Simulation summary

According to r2SCAN, CIn2Tb6 (space group Fm-3m) (remark: 4f moments left out) has a magnetization M of 0.0 μB per atom.
At the r2SCAN level, AgAsSe (space group Pnma) shows a magnetization M of 0.0 μB per atom.
At the r2SCAN level, Au4MnPd15 (space group P4/mmm) shows a magnetization M of 0.4 μB per atom.
At the r2SCANh level, BiO4Y (space group P2/c) shows a magnetization M of 0.0 μB per atom.
According to PBEsol, L21 Cu2InSc has a magnetization M of 0.0 μB per atom.
At the r2SCAN level, Pr3Mo2N6 (space group I4/mmm) (remark: 4f moments left out) shows a magnetization M of 0.0 μB per atom.
According to HSE06, BaI4Sn (space group P2/c) has a magnetization M of 0.0 μB per atom.
According to r2SCAN, V4W3Al (space group Pmmm) has a magnetization M of 0.0 μB per atom.
According to r2SCAN, Y3As2Te (space group C2/m) has a magnetization M of 0.0 μB per atom.
According to r2SCAN+rVV10, Hg3S2Se (space group Imm2) has a magnetization M of 0.0 μB per atom.
According to r2SCAN, VAs (space group Cmcm) has a magnetization M of 0.0 μB per atom.
According to r2SCAN, PrRe4Si2 (space group Cmmm) (remark: 4f moments left out) has a magnetization M of 0.0 μB per atom.
According to rev-vdW-DF2, AcIrI (space group R-3m) has a magnetization M of 0.0 μB per atom.
At the r2SCAN level, Fe2Mn3Si3 (space group Pn-3m) (remark: the magnetic order is undecided) shows a magnetization M of 0.0 μB per atom.
At the HSE06+D3 level, NdSb3Te6 (space group P21/m) (remark: 4f moments left out) shows a magnetization M of 0.0 μB per atom.
At the r2SCAN level, AlP3Si (space group Pnma) shows a magnetization M of 0.0 μB per atom.